Simulation summary

compound; case; method; remark; result
atomic H adsorbed on Ir(111) precovered with 2.5 hfac per nm²; 1.61 nm² cell, hfac: hexafluoroacetylacetonate; rev-vdW-DF2; -; shortest bond from adsorbate H to surface Ir 1.60 Å
amorphous indium gallium zinc oxide (In:Ga:Zn = 3:2:1 in atomic ratio) with interstitial hydrogen; model 5 (174 atoms/cell); DD-PBE0 + transition-state theory with r2SCAN prefactors; "a learned potential made the glass; the activation energy is too high, to judge by measurements"; "log10 of the defect's diffusivity in cm²/s (charge +1, at 100 °C) -14.3; log10 of the defect's diffusivity in cm²/s (charge +1, at 200 °C) -11.7"
second transition state in the aqueous oxidation of the Si-Si bond of SiF3-Si(GeH3)3 (a cluster model of SiGe) by HO2⁻; "3 further explicit waters, etchant at 1 mol/L, multistep oxidation; at this point: Si-O forms, Si-Si breaks, O-O breaks and H transfer"; ωB97M-V/SMD//B3LYP-D4; -; "Si-Si Wiberg bond order (bond to the leaving group) 0.58; intrinsic atomic orbital charge on the central Si 1.82 e; intrinsic atomic orbital charge on the leaving Si -0.08 e"
otherwise clean GaAs(001) c(4×4)α; reaction CH3* + H* → CH4(g) (recombinative desorption) at the two atoms of one dimer (Ga-CH3 and As-H), dimer at the centre of its block, simulation cell of 1.28 nm²; r2SCAN+rVV10; "this method missed its lab check on barriers; the surface rearranged as it relaxed"; "activation barrier 1.49 eV; reverse barrier (from the adsorbed products) 1.88 eV"